Calculated properties

gaseous SI (name: sulfur monoiodide) was studied in ωB97M-V//ωB97X-D3(BJ), where its S 3p share of the orbital emptied by vertical ionization equals 68 %, its I 5p share of the orbital emptied by vertical ionization equals 32 % and its root-mean-square radius of the orbital emptied by vertical ionization equals 1.8 Å.